Simulation summary

When Al in place of Hf at the 180° domain wall on (010) in polar orthorhombic (Pca21) HfO2 (with the tetragonal pattern kept and the polar layers in register, charge -1, defect at (0, 0, 0) of the non-polar parent's cell, one defect per 53 Å² of wall) is calculated with HSE06 on r²SCAN+rVV10 geometries (remark: not checked against measurements; uncorrected for its images' field, which can attract the wall), the absolute energy difference between the two domains is 0.001 eV.
We ran optB88-vdW//r²SCAN+rVV10 on the reaction WF6 → WF5* + F* at a full inhibitor layer of acetic acid (bound by AcOH + OH* → C2H3O2* + H2O; 5.4 per nm²), less one molecule per cell, on amorphous Al₂O₃ surface bearing 7.2 OH groups per nm² (1.11 nm² cell) (remark: not checked against measurements; a product has no bond to the surface, and might desorb; a surface atom is drawn up, over an unknown barrier; one patch of a glass that a learned potential made; the reference layer relaxed to a lower form; the slab has a lower form) and found that its reaction energy to the adsorbed products, relative to the separated reactants is -0.12 eV.
We ran r2SCAN on silicon on a carbon site at a coherent twin boundary (CTB) on (111) in SiC (silicon carbide) (F4̄3m) (a rotation twin, charge 0) (remark: not checked against measurements) and found that its E_seg at the site nearest the fault plane, negative for binding is 0.002 eV, its ΔE_seg (most favorable site near the fault, negative = segregation favored) is -0.025 eV and its change in fault energy per 1% of sites, estimated for a dilute random solid solution is 0.9 mJ/m².
When F_O in a-InGaZnO₄ (cooling rate 3 K/ps) (at an O site originally bonded to Zn at 1.96 Å, Ga at 2.02 Å, In at 2.19 Å, In at 2.26 Å) is calculated with HSE06 (relaxed in HSE06) (remark: a learned potential made the glass; not checked against measurements; one site in one model), the transition level (-/+) below E_c is -0.53 eV.
We ran scalar-relativistic r²SCAN on a two-atom system of uncharged S and Te in free space (lowest electronic state found) and found that its highest occupied one-electron energy level at an internuclear separation of 1.3 Å is -4.00 eV, its highest occupied one-electron energy level at an internuclear separation of 1.4 Å is -4.15 eV, its highest occupied one-electron energy level at an internuclear separation of 1.5 Å is -4.33 eV, its highest occupied one-electron energy level at an internuclear separation of 1.6 Å is -4.55 eV, its highest occupied one-electron energy level at an internuclear separation of 1.8 Å is -5.01 eV and its highest occupied one-electron energy level at an internuclear separation of 2 Å is -5.45 eV.
When the reaction CHNH2* → CHNH* + H* on Sc/Si-terminated ScSi(010) (axes c < a < b) is calculated with optB88-vdW//rev-vdW-DF2 (remark: not checked against measurements), the ΔE of reaction with adsorbates at infinite separation is -0.81 eV.
We ran r2SCAN on As migration by the vacancy mechanism in C (Fd-3m) (path: the lowest for long-range travel, on C's site, paired with a vacancy of C, charge -1) (remark: depends on the cell's size; a rival form or path lies close; this method missed its lab check) and found that its migration barrier at a hydrostatic volumetric strain of -1.5% is 8.665 eV, its migration barrier at a hydrostatic volumetric strain of +1.5% is 8.253 eV, its migration energy at +2% biaxial strain in the (001) plane for the most favorable orientation is 7.584 eV, its migration energy at -1% strain under uniaxial stress along [110], most favorable orientation is 8.309 eV and its migration energy at +1% strain under uniaxial stress along [110], most favorable orientation is 8.339 eV.
When the reaction Si2H6(g) → SiH3* + SiH3* (dissociative adsorption) at the two atoms of one dimer (bare Si and bare Si) on otherwise Br-terminated Si(001)-(2×1) (2.36 nm² cell) is calculated with HSE06-D3(BJ)//r²SCAN+rVV10 with a ωB97M-V cluster correction (remark: not checked against measurements), the adsorption energy prior to reaction, negative for binding is -0.73 eV and the energy of reaction, from isolated reactants to product is -2.67 eV.
We ran HSE06 on r²SCAN geometries on a Zn atom (neighbours O at 1.90, 1.99, 2.00 and 2.11 Å; nearest metal Ga at 2.82 Å; 5.11 Å from the defect) at an O vacancy (charge +1; the missing O was bonded to 1 In, 1 Ga and 1 Zn; nearest metals In at 1.9 Å, Zn at 2.3 Å, Ga at 2.6 Å, In at 3.0 Å and In at 3.2 Å) in amorphous In-Ga-Zn-O (In:Ga:Zn = 2:3:1) (remark: not checked against measurements; a learned potential made the glass; the isotropic part lacks core polarization; this form is never the stable one in HSE06) and found that its ⁶⁷Zn Fermi contact coupling constant is 9.9 MHz, its ⁶⁷Zn hyperfine tensor eigenvalue closest to zero is 9.5 MHz, its intermediate-magnitude principal value of the ⁶⁷Zn hyperfine tensor is 9.6 MHz and its zinc-67 principal hyperfine parameter A of largest magnitude is 10.6 MHz.
When H2O adsorbed on a full inhibitor layer of butanal (bound by butanal → C4H7O* + ½ H2; 4.0 per nm²) on bare W(110) (1.48 nm² cell) is calculated with transition-state theory on r²SCAN+rVV10 (remark: this method missed its lab check on layers' densities and losses), the Arrhenius activation energy of molecular desorption at 250 °C is 0.71 eV, the log10 A (s⁻¹), molecular desorption, 250 °C is 17.2, the lg(k_des/s⁻¹), molecular desorption, T = 150 °C is 8.7, the lg(k_des/s⁻¹), molecular desorption, T = 250 °C is 10.4, the lg(k_des/s⁻¹), molecular desorption, T = 350 °C is 11.4 and the lg(k_des/s⁻¹), molecular desorption, T = 450 °C is 12.2.
We ran PBE0-D3(BJ)//ωB97X-D3(BJ) on the gas-phase ligand exchange TiF4 + SiH2Cl2 → TiHF3 + SiHCl2F (remark: not checked against measurements) and found that its enthalpy of reaction at 298 K is 58.3 kJ mol⁻¹.
When a knocked-on oxygen atom in MgO (magnesium oxide) (Fm3̄m) (bonded to 6 Mg, 184-atom cell at 0 K, kicked about 3° off [111], 53° from pointing at a bonded neighbour, on a line that passes 0.2 Å from the Mg atom 3.6 Å ahead, one trajectory after a recoil of 67.5 eV) is calculated with RPBE on r²SCAN geometries (remark: not checked against measurements), the highest potential energy of any trajectory frame, referenced to the ideal crystal is 47.27 eV.
We ran r2SCAN on interstitial O in TiSi2 (Fddd) (most stable site, O next to 2 Si and 1 Ti, O taken from O2 gas) (remark: not checked against measurements) and found that its heat of solution without zero-point correction is -1.05 eV and its dissolution energy including zero-point vibrational energy is -1.02 eV.
We ran PBEsol at r²SCAN's lattice on a H interstitial in rhombohedral lanthanum aluminate (R3̄c) (charge +1, C1 symmetry, local vibrational mode: the 2nd highest of 3, a bend or wag of H across its bond to O) and found that its harmonic frequency ω is 1160 cm^-1.
We ran LDA on Mg-Sn co-doped wurtzite AlN with 8.33% Mg and 8.33% Sn on the cation sites (stress-free, one quasi-random Al40Mg4Sn4N48 cell) and found that its basal-plane static dielectric constant at fixed strain is 8.55 and its static dielectric constant along c at fixed strain is 10.36.
When the etch step *TiBr + HBr(g) → *TiBr-Br + H (on 1 O) (HBr splitting its H-Br bond; once the site has reacted with 1 HBr) on bare rutile-phase TiO₂(110) slab (1.15 nm² cell) is calculated with r²SCAN+rVV10 (remark: sensitive to the slab's thickness; the saddle covers only a later part of the step), the r(Ti-Br) at the TS, bond formed is 3.11 angstrom, the bromine-hydrogen distance in the transition-state geometry, for the bond that breaks is 1.53 angstrom and the minimum possible magnitude of the TS imaginary frequency is 193 cm^-1.
When Al-site Ti in w-aluminum nitride is calculated with DD-RSH-CAM, the distance between Ti and its nearest neighbor N in the +1 charge state is 1.90 angstrom, the displacement of Ti from the lattice site in charge state +1 is 0.03 angstrom, the distance between Ti and its nearest neighbor N in the 0 charge state is 1.96 angstrom, the displacement of Ti from the lattice site in charge state 0 is 0.10 angstrom, the distance between Ti and its nearest neighbor N in the -1 charge state is 2.09 angstrom and the displacement of Ti from the lattice site in charge state -1 is 0.14 angstrom.
When adsorbed CH₂C(C)C(C)CH₂O on Ru(0001) is calculated with rev-vdW-DF2, the sum of net atomic Bader charges over the adsorbate is -1.57 e, the Δφ on adsorption at 1.02 nm² per adsorbate is -0.52 eV and the ω_max of the adsorbate (harmonic) is 3116 cm^-1.
When an O atom (neighbours In at 2.06 Å (which has 5 O), In at 2.10 Å (6 O), In at 2.11 Å (5 O)) in amorphous In-Ga-Zn-O (In:Ga:Zn = 10:1:1) (defect-free, quenched sample 1, 1 eV broadening, energy scale calibrated to ZnO's measured peak) is calculated with LAK with a full core hole on r²SCAN geometries (remark: such values missed their lab check; a learned potential made the glass), the O K-edge absorption threshold (taken at a cross-section of 0.25 Mb) is 531.46 eV, the center of gravity of the O K-edge absorption from 528 to 548 eV is 538.21 eV, the O K-edge XANES peak energy (peak 1 of 3) is 532.9 eV, the energy of the 2nd of 3 maxima in the oxygen K-edge X-ray absorption spectrum is 534.6 eV and the oxygen K-edge NEXAFS peak position (3rd peak out of 3) is 538.0 eV.
When the reaction NbBr5* + SiH3* → NbBr4* + SiH3Br* on Si-terminated NbSi2(10-12) is calculated with r²SCAN+rVV10//rev-vdW-DF2 (remark: the same calculation in rev-vdW-DF2 missed its lab check; the surface itself rearranges; the barrier may be too low, as DFT didn't follow the whole path), the E_a relative to separately adsorbed reactants is 0.71 eV.
When Rh_2 on single-layer WS₂ (unreacted with the surface) is calculated with r²SCAN+rVV10 (remark: this method missed its lab check), the energy of the heaped or upright form less the flat-lying form is 1.51 eV.
When a Zn atom (neighbours O at 1.97, 2.00, 2.09, 2.10 and 2.12 Å; nearest metal Ga at 2.88 Å; 4.78 Å from the defect) at an O vacancy (charge +1; the missing O was bonded to 2 Ga and 1 Zn; nearest metals Ga at 1.9 Å, Zn at 2.2 Å, Ga at 2.9 Å, Ga at 3.0 Å and Ga at 3.6 Å) in amorphous oxide of Ga and Zn in the atomic ratio 1:1 is calculated with HSE06 on r²SCAN geometries (remark: a learned potential made the glass; this form is never the stable one in HSE06), the N_s↑ − N_s↓ in the atom's PAW sphere is 0.002 electrons, the p component of the local spin magnetization in the PAW sphere is 0.002 electrons and the n_d↑ − n_d↓ in the atom's PAW sphere is 0.005 electrons.
We ran r²SCAN+rVV10 on the reaction Si-N + H2O → Si-OH + H-N of one molecule with one Si-N bond in a-SiCN:H with 21 at.% H (modeled as Si₄₆N₃₂C₂₆H₂₈) (at one 1.79 Å bond picked for a low transition state and for a low product, with the attacked Si bonded to 1 H and 3 N, and the leaving N to 3 Si at angles of 89° and 120° to the bond) (remark: this method missed its lab check on reaction energies; the glass is a bond-switching model; this glass's gap and easiest reactions may be those of defects) and found that its reaction Gibbs energy at 25 °C and 1 bar partial pressure of each gas is -1.24 eV, its reaction Gibbs energy at 400 °C and 1 bar partial pressure of each gas is -0.63 eV and its reaction Gibbs energy at 900 °C and 1 bar partial pressure of each gas is 0.14 eV.
We ran PBEsol on rescaled r²SCAN geometries on the S-S pair (S on Cu's site) in Cu (Fm-3m) (108-site supercell, 4.45 Å apart, on lattice sites 4.37 Å apart, sharing 2 host neighbours) (remark: the same calculation in r2SCAN missed its lab check on indium's pairs in Cu and Ag; the interaction reaches far, so further shells and periodic images may matter) and found that its binding energy E_b (positive values indicate an attractive interaction) is -0.061 eV.
We ran r²SCAN+rVV10 on Pca2₁ Hf₀.₇₅Zr₀.₂₅O₂ with 6.25% Sr on cation sites, compensated by vacancies on 3.12% of O sites (stress-free, one quasi-random Hf23Zr7Sr2O62 cell) (remark: not checked against measurements) and found that its lattice parameter a is 5.266 angstrom, its lattice parameter b is 5.031 angstrom and its c-axis length is 5.102 angstrom.
We ran PBE0-D3(BJ)//ωB97X-D3(BJ) on the gas-phase electron-impact dissociative ionization CrI₃ + e⁻ → I⁺ + CrI₂ + 2e⁻ (remark: not checked against measurements; includes a large, rough spin-orbit shift) and found that its thermochemical onset at 0 K is 11.98 eV.
We ran CCSD(T)//ωB97X-D3(BJ) on the gas-phase dissociative electron attachment e⁻ + SnH2Me2 → SnH2Me + CH3⁻ (remark: not checked against measurements) and found that its thermochemical onset at 0 K is 2.91 eV.
When the gas-phase reaction [Ga(OSiMe3)3]2 → 2 Ga(OSiMe3)3 is calculated with a collision-limit estimate on ωB97M-V//PBE0-D3(BJ) (remark: not checked against measurements), the upper bound on log10(k∞/s⁻¹) at 200 °C is -5.2, the upper bound on log10(k∞/s⁻¹) at 300 °C is -0.4 and the upper bound on log10(k∞/s⁻¹) at 400 °C is 2.9.
When the band of the bend of OH bonded to two Sr and Ti (the lower in wavenumber of 2 such; 4 modes per cell) on hydroxylated tetragonal SrTiO3(001), SrO-ended, with 3.3 OH that bridge two Sr and 3.3 lattice OH per nm² (1.2 nm² cell) is calculated with r²SCAN+rVV10 (remark: such values missed their lab check in r2SCAN+rVV10; the real surface's full reconstruction is left out), the intensity-weighted band centre (harmonic) is 1072 cm^-1 and the harmonic wavenumber with deuterium substituted for hydrogen is 767 cm^-1.
We ran PBE0-D3(BJ) on the gas-phase reaction TiCl3(iPr-amd) → TiCl3 + iPr-amd (iPr-amd: N,N'-diisopropylacetamidinato) and found that its shortest Ti–N bond distance to the departing ligand in the reactant is 2.024 angstrom, its longest Ti-N(leaving ligand) distance in the reactant geometry is 2.066 angstrom, its total Wiberg-Mayer bond index to the leaving ligand is 1.20, its net Bader charge on the leaving group in the reactant is -0.41 e and its ΔE_elec for dissociation into unrelaxed fragments is 444 kJ mol⁻¹.
We ran r²SCAN+rVV10 on an N atom (in C2H6N; bonded to 2 C, and to 2 Mo of the surface) of the adsorbed product of the step Ti(NMe2)4 → Ti(NMe2)3* + NMe2* on p(2×1)-O/Mo(110) (0.5 ML, threefold hollow) (coverage 0.89 per nm²) (remark: the product may have lower forms) and found that its smallest bond length d(N–C) is 1.46 angstrom, its maximum bond distance r_max(N–C) is 1.47 angstrom, its length of the shortest bond from nitrogen to surface molybdenum is 2.13 angstrom, its maximum N–Mo bond distance to the substrate is 2.21 angstrom and its vertical offset Δz from the highest non-H atom of the pre-adsorption surface is 0.7 angstrom.
When Pca2₁ ZrO₂ with 6.25% Y on cation sites, compensated by vacancies on 1.56% of O sites ((111) film at -1% biaxial strain, one quasi-random Zr30Y2O63 cell) is calculated with r2SCAN (remark: not checked against measurements), the mean static dielectric constant at fixed strain is 25.2, the clamped out-of-plane dielectric constant of the film (static) is 25.5, the direction-averaged optical permittivity is 4.95, the static k value along the long a-axis at fixed strain is 21.1, the ε_22^S (static) is 26.4 and the ε_c at fixed strain (static, polar axis) is 28.2.